Simulation summary

r²SCAN run on cubic HfRhCuIn in F-43m finished: number of electrons in occupied 5s states per In atom = 1.1, centre of gravity of the occupied In 5s states with respect to the Fermi energy = -6.74 eV, number of electrons in occupied 5p states per In atom = 2.6, centre of gravity of the occupied In 5p states with respect to the Fermi energy = -3.29 eV
r²SCAN+rVV10 run on monoclinic Sn5GeSe6 in C2/m finished: number of electrons in occupied 5s states per Sn atom = 1.9, centre of gravity of the occupied Sn 5s states with respect to the Fermi energy = -6.41 eV, number of electrons in occupied 5p states per Sn atom = 1.8, number of electrons in occupied 4s states per Ge atom = 1.9, centre of gravity of the occupied Ge 4s states with respect to the Fermi energy = -7.71 eV, number of electrons in occupied 4p states per Ge atom = 1.9
r²SCAN run on tetragonal La2Rh3ZnSn4 in P-4m2 finished: number of electrons in occupied 3d states per Zn atom = 9.9, centre of gravity of the occupied Zn 3d states with respect to the Fermi energy = -7.60 eV, number of electrons in occupied 5s states per Sn atom = 1.4, centre of gravity of the occupied Sn 5s states with respect to the Fermi energy = -7.76 eV, number of electrons in occupied 5p states per Sn atom = 2.8, centre of gravity of the occupied Sn 5p states with respect to the Fermi energy = -2.87 eV
r²SCAN run on tetragonal Mo4Cr in I4/m finished: number of electrons in occupied 4d states per Mo atom = 5.2, centre of gravity of the occupied Mo 4d states with respect to the Fermi energy = -2.91 eV, number of electrons in occupied 3d states per Cr atom = 5.0, centre of gravity of the occupied Cr 3d states with respect to the Fermi energy = -2.29 eV
r²SCAN run on YbPdSn in Pnma finished: number of electrons in occupied 5s states per Sn atom = 1.2, centre of gravity of the occupied Sn 5s states with respect to the Fermi energy = -7.75 eV, number of electrons in occupied 5p states per Sn atom = 2.8, centre of gravity of the occupied Sn 5p states with respect to the Fermi energy = -2.67 eV
r²SCAN run on Sc6AsS5 in C2/m finished: number of electrons in occupied 3d states per Sc atom = 1.9, centre of gravity of the occupied Sc 3d states with respect to the Fermi energy = -3.60 eV, number of electrons in occupied 4s states per As atom = 1.5, centre of gravity of the occupied As 4s states with respect to the Fermi energy = -11.92 eV, number of electrons in occupied 4p states per As atom = 4.1, centre of gravity of the occupied As 4p states with respect to the Fermi energy = -3.58 eV
r²SCAN run on SrPt4Ge2 in P42/mnm finished: number of electrons in occupied 5d states per Pt atom = 9.1, centre of gravity of the occupied Pt 5d states with respect to the Fermi energy = -3.62 eV, number of electrons in occupied 4s states per Ge atom = 1.5, centre of gravity of the occupied Ge 4s states with respect to the Fermi energy = -9.63 eV, number of electrons in occupied 4p states per Ge atom = 2.9, centre of gravity of the occupied Ge 4p states with respect to the Fermi energy = -4.44 eV
r²SCAN run on monoclinic AuSc4TeSe2 in P2/m finished: number of electrons in occupied 5p states per Te atom = 4.6, centre of gravity of the occupied Te 5p states with respect to the Fermi energy = -4.26 eV, number of electrons in occupied 4p states per Se atom = 4.8, centre of gravity of the occupied Se 4p states with respect to the Fermi energy = -4.89 eV
r²SCAN+rVV10 run on monoclinic RbNbOBr4 in C2 finished: number of electrons in occupied 4p states per Rb atom = 6.0, normalized first moment of the occupied Rb 4p projected density of states about the VBM = -9.05 eV, number of electrons in occupied 4d states per Nb atom = 3.0, normalized first moment of the occupied Nb 4d projected density of states about the VBM = -3.00 eV, number of electrons in occupied 2p states per O atom = 4.6, normalized first moment of the occupied O 2p projected density of states about the VBM = -3.22 eV
r²SCAN run on orthorhombic La2Pd in Pnma finished: number of electrons in occupied 5d states per La atom = 2.2, centre of gravity of the occupied La 5d states with respect to the Fermi energy = -1.49 eV, number of electrons in occupied 4f states per La atom = 0.1, centre of gravity of the occupied La 4f states with respect to the Fermi energy = -1.69 eV, number of electrons in occupied 4d states per Pd atom = 9.1, centre of gravity of the occupied Pd 4d states with respect to the Fermi energy = -3.41 eV
r²SCAN run on hexagonal SrNiZn in P-6m2 finished: number of electrons in occupied 3d states per Ni atom = 9.2, centre of gravity of the occupied Ni 3d states with respect to the Fermi energy = -1.39 eV, number of electrons in occupied 3d states per Zn atom = 10, centre of gravity of the occupied Zn 3d states with respect to the Fermi energy = -7.35 eV
r²SCAN run on monoclinic Sr3Th2UN6 in C2/m finished: number of electrons in occupied 6d states per Th atom = 1.8, centre of gravity of the occupied Th 6d states with respect to the Fermi energy = -3.63 eV, number of electrons in occupied 5f states per Th atom = 0.6, centre of gravity of the occupied Th 5f states with respect to the Fermi energy = -3.00 eV, number of electrons in occupied 6d states per U atom = 1.9, centre of gravity of the occupied U 6d states with respect to the Fermi energy = -3.95 eV
r²SCAN run on hexagonal SrPdO3 in P6_3mc finished: number of electrons in occupied 4d states per Pd atom = 7.9, normalized first moment of the occupied Pd 4d projected density of states about the VBM = -3.99 eV, number of electrons in occupied 2p states per O atom = 5.0, normalized first moment of the occupied O 2p projected density of states about the VBM = -2.78 eV
r²SCAN run on tetragonal LaPdCuP2 in I-4m2 finished: number of electrons in occupied 5d states per La atom = 2.2, centre of gravity of the occupied La 5d states with respect to the Fermi energy = -3.80 eV, number of electrons in occupied 4f states per La atom = 0.2, centre of gravity of the occupied La 4f states with respect to the Fermi energy = -2.36 eV, number of electrons in occupied 4d states per Pd atom = 9.2, centre of gravity of the occupied Pd 4d states with respect to the Fermi energy = -4.15 eV
r²SCAN+U+rVV10 run on Mg2CoCl6 in P-31m finished: number of electrons in occupied 3d states per Co atom = 7.2, normalized first moment of the occupied Co 3d projected density of states about the VBM = -2.65 eV, number of electrons in occupied 3p states per Cl atom = 5.7, normalized first moment of the occupied Cl 3p projected density of states about the VBM = -1.81 eV
r²SCAN run on orthorhombic CrCoAs in Pnma finished: number of electrons in occupied 3d states per Cr atom = 5.1, centre of gravity of the occupied Cr 3d states with respect to the Fermi energy = -2.30 eV, number of electrons in occupied 3d states per Co atom = 7.9, centre of gravity of the occupied Co 3d states with respect to the Fermi energy = -2.28 eV, number of electrons in occupied 4s states per As atom = 1.5, centre of gravity of the occupied As 4s states with respect to the Fermi energy = -12.80 eV